Computed values

transition-state theory on rev-vdW-DF2//r2SCAN+rVV10 gives the reaction O-H* + Hf(NMe2)4 → O-Hf(NMe2)3* + HNMe2 (Hf(NMe2)4 = tetrakis(dimethylamido)hafnium) at a full inhibitor layer of (diethylamino)trimethylsilane (bound by SiMe3(NEt2) + H* → SiC3H9* + C4H11N; 2.5 per nm²), less one molecule per cell, on amorphous HfO2 with 6.7 OH per 100 Å² of surface (1.19 nm² cell, gas at 10 Pa) (remark: not checked against measurements; from a constrained structure, not a true saddle; one patch of a glass that a learned potential made; the top may be a constrained point on the way into the layer; with estimated vibrations) a log10 k_fwd (k_fwd in s⁻¹, adsorbed reactant) at 250 °C of 7.2 and a log10 of the reverse rate constant in s⁻¹ at 250 °C of 12.7.
transition-state theory on optB88-vdW//r2SCAN+rVV10 predicts that the reaction C6H18NSi2* → CH3* + C5H15NSi2* at a full inhibitor layer of hexamethyldisilazane (bound by SiMe3(NHSiMe3) → Si2C6H18N* + ½ H2; 1.7 per nm²) on bare TiN(100) (1.78 nm² cell) (remark: r2SCAN+rVV10 missed its lab check on layers' densities and losses; an unconfirmed saddle; faster ways of decomposing weren't searched; the product can fall back, so it assumes a further step that takes 1 s; the products may lie far above their lowest places; the saddle may be that of another motion; with estimated vibrations) has a log10 of net reaction events per site per second at 150 °C, disregarding competing reactions of -11.0, a log10 of net reaction events per site per second at 250 °C, disregarding competing reactions of -8.9, a log10 of net reaction events per site per second at 350 °C, disregarding competing reactions of -7.5 and a log10 of net reaction events per site per second at 450 °C, disregarding competing reactions of -6.4.
transition-state theory on r2SCAN+rVV10 predicts that dimethylbis(methylcyclopentadienyl)hafnium adsorbed on a full inhibitor layer of (dimethylamino)trimethylsilane (bound by SiMe3(NMe2) → SiC5H14N* + ½ H2; 2.0 per nm²), less one molecule per cell, on bare W(110) (1.48 nm² cell) (remark: not checked against measurements; with estimated vibrations) has an Arrhenius E_des for intact molecular desorption at 250 °C of 2.23 eV, a log10 of the prefactor of molecular desorption in s⁻¹ at 250 °C of 20.1, a log10 k_des (k_des in s⁻¹) for desorption of the intact molecule at 150 °C of -6.4, a log10 k_des (k_des in s⁻¹) for desorption of the intact molecule at 250 °C of -1.3 and a log10 k_des (k_des in s⁻¹) for desorption of the intact molecule at 350 °C of 2.1.
transition-state theory on rev-vdW-DF2//r2SCAN+rVV10 gives the reaction Hf(OiPr)4 → C12H27HfO4* + H* (by C-H scission; Hf(OiPr)4 = tetraisopropoxohafnium) at a full inhibitor layer of aniline (bound by aniline → C6H6N* + ½ H2; 5.4 per nm²), less one molecule per cell, on clean Cu(111) (1.48 nm² cell, gas at 10 Pa) (remark: not checked against measurements; with estimated vibrations) a log10 k_fwd (k_fwd in s⁻¹, adsorbed reactant) at 250 °C of -4.4, a log10 of the reverse rate constant in s⁻¹ at 250 °C of 8.8 and a log10 of the reactive sticking probability at 250 °C of -17.7.
optB88-vdW//r2SCAN+rVV10 predicts that the reaction [C5H14NSi]* + TiBr4 → Br* + [C5H14NSi]TiBr3* at a full inhibitor layer of (dimethylamino)trimethylsilane (bound by SiMe3(NMe2) → SiC5H14N* + ½ H2; 1.9 per nm²) on clean Ru(0001) (1.57 nm² cell) (remark: not checked against measurements; from a constrained structure, not a true saddle; the top may be a constrained point on the way into the layer) has a ΔE‡ relative to the separated reactants of -0.81 eV.
transition-state theory on HSE06-D3(BJ)//r2SCAN+rVV10 predicts that the reaction Mo(PhEt)(PhEt·H)* + H2 → MoH(PhEt)(PhEt·H)* + H* (with that H on an atom that held the fragment, and then MoC16H22 leaves to the gas) on amorphous SiO2 with 4.1 OH per nm², carrying the product of O-H* + Mo(PhEt)2 → O-Mo(PhEt)(PhEt·H)* (1.45 nm² cell, gas at 10 Pa) (remark: not checked against measurements; a lower path may exist; an approximate top, which may be no true saddle; one patch of a glass that a learned potential made; the precursor's own reaction is doubtful; the saddle covers only part of the step; the slab has a lower form) has an E_a(from adsorbed state, 250 °C) in the Arrhenius rate law of 0.96 eV, a log10 k_fwd (k_fwd in s⁻¹, adsorbed reactant) at 250 °C of 1.9, a log10 of the reverse rate constant in s⁻¹ at 250 °C of 3.3 and a log10 of the reactive sticking probability at 250 °C of -10.9.
r2SCAN+rVV10 gives the reaction C6H6N* + H2 → aniline + H* at a full inhibitor layer of aniline (bound by aniline → C6H6N* + H*; 4.5 per nm²) on bare TiSi2 (C54) (001) (1.57 nm² cell) (remark: this method missed its lab check on layers' densities and losses; the slab has a lower form) a ΔE‡ (from the adsorbed state) of 1.04 eV and a ΔE‡ relative to the separated reactants of 0.84 eV.
transition-state theory on rev-vdW-DF2//r2SCAN+rVV10 predicts that the reaction [C2H5O]* + HfCl4 → Cl* + [C2H5O]HfCl3 at a full inhibitor layer of ethanol (bound by EtOH → C2H5O* + ½ H2; 5.4 per nm²) on bare Co(0001) (1.47 nm² cell, gas at 10 Pa) (remark: not checked against measurements; a lower path may exist; from a constrained structure, not a true saddle; the top may be a constrained point on the way into the layer; with estimated vibrations) has a log10 of net reaction events per site per second at 150 °C, disregarding competing reactions of -8.8, a log10 of net reaction events per site per second at 250 °C, disregarding competing reactions of -7.2 and a log10 of net reaction events per site per second at 350 °C, disregarding competing reactions of -6.1.
optB88-vdW//r2SCAN+rVV10 predicts that the reaction MoCl5 → MoCl4* + Cl* on non-crystalline Al2O3 with an areal fluorine density of 7.2 atoms nm⁻² (1.11 nm² cell) (remark: r2SCAN+rVV10 missed its lab check on barriers; one patch of a glass that a learned potential made; the saddle may be that of another motion; the slab has a lower form) has a ΔE‡ relative to the separated reactants of -0.21 eV.